compound; space group; theory; remark; result
TiCoAl2; P4/mmm; r2SCAN meta-GGA; -; "first-neighbor distance r(Co–Al) 2.45 angstrom; NN Ti–Ti separation 2.84 angstrom"
lanthanum scandium titanium sulfide La2ScTiS6; #14; r2SCAN meta-GGA; -; magnetic moment 0.00 μ_B/atom
rubidium palladium fluoride Rb3PdF5; #127; r2SCAN meta-GGA; -; hole effective mass in the ab plane 33 mₑ
Ga2Pt2CoMnTi2; #115; r2SCAN meta-GGA; -; "mean Bader charge on titanium atoms 1.42 e; mean Bader charge on manganese atoms 0.24 e; mean Bader charge on cobalt atoms -0.19 e; mean Bader charge on platinum atoms -1.68 e; mean Bader charge on gallium atoms 0.24 e"
gadolinium gold aluminum silicide Gd2Au5Al10Si2; #139; r2SCAN meta-GGA; -; volume 18.5 Å3/atom
lanthanum zinc silicide La2Zn2Si; #12; r2SCAN meta-GGA; metallic, and in good metals electrons carry most of the heat; "B/G ratio 1.57; speed of longitudinal sound waves 3.98 km/s; transverse elastic wave velocity v_t 2.33 km/s; average speed of sound 2.59 km/s; θ_D 265 K; glass limit of κ_lat 0.57 W/(m K)"
intermetallic Ba2GaSn2; #12; r2SCAN meta-GGA; -; "Ba-5d N(E_F) per eV per Ba atom 0.35; Ga-4s N(E_F) per eV per Ga atom 0.038; Ga-4p N(E_F) per eV per Ga atom 0.15; Sn-5s N(E_F) per eV per Sn atom 0.022; Sn-5p N(E_F) per eV per Sn atom 0.29"
lanthanum manganese phosphide LaMn2P2; #139; r2SCAN meta-GGA; -; "bare plasma frequency ω_pl 2.14 eV; v_F,rms 2.71 ×10⁵ m/s; product of resistivity and mean free path 31.4 ×10⁻¹⁶ Ω m²; lowest Drude plasma frequency 1.48 eV; largest principal value of ω_p 2.40 eV; product of resistivity and electron mean free path along the most favourable axis 26.5 ×10⁻¹⁶ Ω m²"